At the PW6B95-D3(BJ)//ωB97X-D3(BJ) level, the gas-phase abstraction Ti(CH3)Cl3 + SiH3 → Ti(CH3)Cl2 + SiH3Cl (remark: the same calculation in ωB97M-V missed its lab check on activation energies) shows an enthalpy barrier at 298 K with respect to the free reactants on the doublet potential energy surface of -17.3 kJ mol⁻¹.
At the hybrid DFT (HSE06) level, a Si vacancy with added 4 H near the interface of HfO2/SiO2 on Si(001) (3.0 Å into the Si from interface 1, the upper (001) face of Si against SiO2) (remark: one site in one model; not checked against measurements) shows a binding energy (positive if bound) relative to 4 separate atoms of interstitial H 6.5 Å into the Si (Fermi level at the CBM of Si) of 7.77 eV.
At the ωB97M-V/SMD//B3LYP-D4 level, intermediate 1 for Si-N scission in Si(OH)3-NHSiH3 (Si3N4 cluster model) by aqueous OH⁻ (6 further explicit waters, etchant at 1 mol/L, associative path; at this point: adduct) shows a WBI of the Si–N bond to the leaving group of 0.73, an IAO net charge q(Si) of the central atom of 1.81 e and an IAO-derived partial atomic charge on the N being displaced of -1.18 e.
At the LAK on r²SCAN geometries level, cubic SiC (3C, F-43m) with 6.25% of the carbon atoms replaced by magnesium (3.0×10²¹ cm⁻³) (periodic doping, neutral charge state, lattice vectors held at pristine r2SCAN values, 3m symmetry at the dopant, SOC off) (remark: not checked against measurements; another form is close in energy, and other methods may prefer it) shows a shift of the valence band maximum on doping, referenced to the host atomic cores of -0.311 eV, a remaining spectral weight at the top of the valence band of 63 % and an atom-projected weight of Mg at the valence band edge EV of 0.5 %.
At the DFT (PBEsol) level, polar Pca2₁ ZrO2 with cation-site fractions of 6.25% La and 6.25% Ta ((001)-oriented film at -2% epitaxial strain, biaxial, one Zr28La2Ta2O64 special quasirandom structure, uniform switching in which polar layers become spacers and vice versa) (remark: not checked against measurements) shows a switching barrier Eb of 28.1 meV per formula unit, a relative energy of the reversed state (initial state = 0, dopants not redistributed) of -3.3 meV per formula unit and a Psp (half the switching charge along c) of 57.8 μC cm⁻².
At the hybrid DFT (HSE06) level, a Li_{Mg}-V_{O} pair in rocksalt magnesium oxide (charge 0, spin 1/2, about C4v symmetry, nucleus: Mg with 5 O at 2.03 to 2.09 Å, with the most spin) shows a ²⁵Mg NQCC of 5.17 MHz, an EFG asymmetry parameter η of 0.00, a ∫(ρ↑ − ρ↓) dV over the atom's Voronoi cell of 0.153 electrons, a s-projected spin magnetization within the atom's PAW sphere of 0.007 electrons, a p-projected spin magnetization within the atom's PAW sphere of 0.009 electrons and a d contribution to the site's PAW-sphere spin magnetisation of 0.004 electrons.
According to hybrid DFT (HSE06), a vacancy of O next to interstitial H in ZrSiO4 (I41/amd) (charge -2, spin 1/2, about C1 symmetry, nucleus: O with 1 Si at 1.72 Å and 2 Zr at 2.11 to 2.23 Å, 3.81 Å from the atom with the most spin) (remark: the sign means little, as η is near 1) has a ¹⁷O quadrupolar coupling constant CQ of -2.73 MHz and an EFG asymmetry parameter η of 0.97.
According to DFT (r2SCAN), an O vacancy with one H 3.4 Å away (charge 0; as H on metal; the missing O was bonded to 2 Ga and 1 Zn; the metals nearest to the vacant site are Ga at 1.3 Å, Ga at 2.0 Å, Zn at 2.6 Å, Zn at 3.1 Å and Zn at 3.4 Å) in amorphous In-Ga-Zn oxide (In:Ga:Zn = 1:1:2) (remark: not checked against measurements; a learned potential made the glass; this form is never the stable one in HSE06) has an rms width of the whole ESR spectrum from In, Ga and H hyperfine coupling of 47.2 mT, an rms EPR linewidth ΔB_rms (whole pattern, In, Ga and H hyperfine structure, top-contributing nucleus left out) of 20.2 mT and a normalized participation ratio of the spin density (~160-atom cell) of 0.051.
At the r²SCAN+rVV10 level, the etch step Cl2(g) → Cl (held as an anion, near the surface but with no covalent bond to it) + Cl (on the site's own Si and its neighbour Si), with the surface's Si-Si parted (the first reaction of Cl2 near the Si-Ge back bond of (*Ge)(*Si)(*SiCl)SiCl; Ge in place of one of the site's Si neighbours) on chlorine-passivated Si(100)-2×1 surface with one chlorine atom on each dimer atom (A_cell = 1.18 nm²) (remark: this method missed its lab check on barriers; another bond may react more easily) shows a reaction barrier measured from the adsorbed initial state of 0.65 eV, a saddle-point energy relative to the separated-reactant asymptote of 0.46 eV, a backward barrier of 0.71 eV and an overall energy barrier (largest rise from any state to a later one) of 0.65 eV.
At the r²SCAN + transition-state theory with a kT/h prefactor level, a dangling bond of Ge3≡Ge• type near the Ge(001)/SiO2 interface (0.7 Å into the Ge from interface 1, total charge 0, reaction: Ge• + NH3 → Ge-NH2 + H) (remark: one path at one site in one model; the released atom ends up bonded, not free; the bonds that change differ from those named; the end differs between HSE06 and r2SCAN; not checked against measurements) shows a log10 of the ZPE-corrected reverse rate constant in s⁻¹ at 125 °C of 2.9 and a log10 of the ZPE-corrected reverse rate constant in s⁻¹ at 400 °C of 7.2.
At the transition-state theory with Eckart tunneling on r²SCAN-D4//ωB97X-D3(BJ) level, the gas-phase ligand exchange between Pt(acac)2 and SiH2Cl2 yielding PtH(acac) and SiHCl2OC(CH3)(CHC(CH3)(O)) (acac: acetylacetonate) (remark: not checked against measurements) shows a log₁₀[k∞(100 °C)/(cm³ molec⁻¹ s⁻¹)] of -28.9, a log₁₀[k∞(200 °C)/(cm³ molec⁻¹ s⁻¹)] of -25.9, a log₁₀[k∞(300 °C)/(cm³ molec⁻¹ s⁻¹)] of -23.9 and a log₁₀[k∞(400 °C)/(cm³ molec⁻¹ s⁻¹)] of -22.5.
At the optB88-vdW//rev-vdW-DF2 level, the reaction CH2NH2* → CHNH2* + H* on Pt(111) (remark: not checked against measurements) shows a surface reaction energy ΔE, each adsorbate in its own cell of 0.15 eV.